Crystal	Space group	System	Theory	Lowest zone-center optical phonon frequency (negative if imaginary) [1/cm]
TiMoAuAl	Pmmm	-	SevenNet-0 (machine-learned potential)	73.20
K2Ag2ThS4	C2/m	-	GGA-PBEsol	61.94
PtAg3	Pm-3m, No. 221	+1% biaxial strain in the (111) plane	EAM (force field)	96.73
TaIrAuNi	I-4m2, No. 119	-	MACE-MPA-0 (machine-learned potential)	78.36
BaAgZn2Ga	Imm2, No. 44	at 2 GPa	PET-OMAD-S (machine-learned potential)	47.49
AcCuSeO6	P312, No. 149	on the lattice of AcCuTeO6	r²SCAN	90.25
C54 titanium digermanide	-	-	PET-OMAD-S (machine-learned potential)	104.7
Ti2N2S	I4/mmm, No. 139	on the lattice of Hf2N2S	HSE06	-226.7
CuAg3	P-6m2	-	PET-OMat-S (machine-learned potential)	46.36
LaZrCo2Sn2	P-3m1	-	MACE-MPA-0 (machine-learned potential)	107.0
BFCl2	Cmcm, No. 63	at 1.5 GPa	r2SCAN+D3(BJ)	46.68
MgHf2In	Fm-3m, No. 225	-	LDA	102.3